{"formula": "rhombohedral Ga2O3", "sg": "R-3c", "case": "slip by 1/3[20-2-1] on the (01-12) plane, d = 1.43 Å between the atomic planes on either side of the cut", "xc": "HSE06 on r2SCAN geometries", "remark": "not checked against measurements", "unstable stacking fault energy γ_usf with relaxation only normal to the slip plane [mJ/m²]": 3456}
{"formula": "a-TiO2 (4.1 OH/nm²)", "case": "reaction [C6H6N]* + Ru(tmm)(CO)3 → [C6H6N]Ru(tmm)(CO)2* + CO (Ru(tmm)(CO)3 = tricarbonyl(trimethylenemethane)ruthenium) at a full inhibitor layer of aniline (bound by aniline + OH* → C6H6N* + H2O; 2.7 per nm²), 1.46 nm² of surface per supercell", "xc": "r2SCAN+rVV10", "remark": "an unconfirmed saddle; one patch of a glass that a learned potential made", "q_Bader of the reacting N atom at the transition state [e]": -1.27, "q_Bader of the reacting Ru atom at the transition state [e]": 0.86, "q_Bader of the reacting C atom at the transition state [e]": 1.11}
{"formula": "adsorbed O2 on Ru(0001) with preadsorbed CH2CHCHCH2 at 2.0 per nm²", "case": "slab area 1.02 × 10⁻¹⁴ cm² per cell", "xc": "rev-vdW-DF2", "remark": "an adsorbed state may be short-lived", "shortest adsorbate-to-substrate O–Ru bond distance [Å]": 1.97, "O-O bond length of the adsorbed species [Å]": 1.44}
{"formula": "Σ43 (335)[1-10] symmetric tilt grain boundary in fcc Au", "xc": "PBEsol", "remark": "not checked against measurements; a lower structure may exist; the work of separation may be too high; may not be converged", "W_sep [J m⁻²]": 1.81}